Crystal	Symmetry	Case	Method	Remark	Result
Mo₃ReS₆Se₂	P3m1, No. 156	-	PBE+D3(BJ)	-	DOS near EF (about ±0.4 eV) 0.249 states/eV per atom
Na2Sr2CS	P-6	+1.5% uniaxial strain along [0001]	PBEsol	-	unit-cell edge length a 7.181 Å; c-axis lattice parameter 8.722 Å; ρ_calc 3.393 g/cm3; nearest-neighbor distance averaged over all atoms 2.776 Å; shortest bond length from S to its first coordination sphere 2.788 Å; maximum first-shell S–neighbour separation r_max 3.142 Å
ScBP₂	C2/m, No. 12	-	PET-MAD-S 1.6 (machine-learned potential)	without LO-TO splitting	ω_max(Γ) 773 1/cm
AgIn	P4/mmm	-0.5% biaxial strain in the (100) plane	PET-OMat-S (machine-learned potential)	-	frequency of the lowest Γ-point optical mode (negative values denote imaginary frequencies) 74.27 1/cm